Compound, Space group, System, Functional, Remark, Result
CaCu2Mg2, "I4/mmm, No. 139", "zinc atom occupying a copper lattice site (Zn_Cu), substitution level 1/10", DFT-r2SCAN, -, density of states within about 0.4 eV of the Fermi energy 0.451 states/eV per atom
N4VW3, "Pmm2, No. 25", "neutral vacancy on the tungsten sublattice (v_W) (site 2 of 3), periodic cell with 32 atoms", EV93, -, density of states within about 0.4 eV of the Fermi energy 0.412 states/eV per atom
AlCu2Ni12Pt, "I4/mmm, No. 139", -, DFT-PBEsol, -, density of states within about 0.4 eV of the Fermi energy 1.294 states/eV per atom; spin polarization ratio near the Fermi energy -36.01 %; max. atomic spin moment ms 0.507 μ_B; ΔE_mix vs. P4/mmm PtNi6Cu and P4/mmm AlNi6Cu -8.327 meV atom⁻¹
Ti2CrIr, P4/mmm, "Pt substituting for Ir, 1 in 8", DFT-PBEsol, -, density of states within about 0.4 eV of the Fermi energy 0.828 states/eV per atom; spin polarization ratio near the Fermi energy -3.87 %; total spin moment per cell 0.664 μ_B; max. atomic spin moment ms 0.111 μ_B
Al4Zr5, "P6_3/mcm, No. 193", -, DFT (LDA), -, density of states within about 0.4 eV of the Fermi energy 0.903 states/eV per atom
F3Nb2O2, "C2/c, No. 15", -, DFT-PBEsol, -, density of states within about 0.4 eV of the Fermi energy 0.398 states/eV per atom
uranium(IV) oxysulfide, "P4/nmm, No. 129", "chlorine atom occupying a sulfur lattice site (Cl_S), substitution level 1/8", DFT-HSE06, doubtful, density of states within about 0.4 eV of the Fermi energy 0.084 states/eV per atom; spin polarization ratio near the Fermi energy 67.19 %
AgCu8In6Pd5Sn4, "Pm, No. 6", -, DFT-PBEsol, -, density of states within about 0.4 eV of the Fermi energy 0.376 states/eV per atom